Simulation summary

At the LAK on r2SCAN geometries level, a Zn atom (bonded to 4 O; 3.49 Å from the defect) at an O vacancy holding two H (charge +2; as one H on metal and a hydroxyl; the missing O was bonded to 4 Zn; nearest metals Zn at 1.9 Å, Zn at 2.0 Å, Zn at 2.4 Å, Zn at 2.7 Å and Zn at 3.5 Å) in amorphous oxide of Ga and Zn in the atomic ratio 1:5 (remark: such values missed their lab check; a learned potential made the glass; the sign means little, as η is near 1) shows a C_Q(⁶⁷Zn) of 13.2 MHz. According to r2SCAN, a Zn atom (bonded to 5 O at 1.94 to 2.22 Å) in amorphous In-Ga-Zn oxide (In:Ga:Zn = 2:1:3) (defect-free, quenched sample 5) (remark: such values missed their lab check; a learned potential made the glass) has a C_Q(⁶⁷Zn) of -23.3 MHz and a η$_{Q}$ of 0.56. According to LAK on r2SCAN geometries, a Zn atom (bonded to 4 O; 2.40 Å from the defect) at interstitial H (charge +1; as a hydroxyl; nearest metals Zn at 2.3 Å, Zn at 2.4 Å, Zn at 2.5 Å, Ga at 2.6 Å and In at 2.9 Å) in InGaZnO$_{4}$ quenched into the amorphous state at 3 K ps⁻¹ (remark: such values missed their lab check; a learned potential made the glass; includes a lasting rearrangement of the glass) has a C_Q(⁶⁷Zn) of 17.0 MHz. According to HSE06 on r2SCAN geometries, a Zn atom (bonded to 4 O at 1.94 to 2.07 Å) (the lower in coupling of 2 such) in amorphous oxide of In and Zn in the atomic ratio 1:3 (pristine, quenched model 5) (remark: such values missed their lab check; a learned potential made the glass) has a C_Q(⁶⁷Zn) of -16.1 MHz.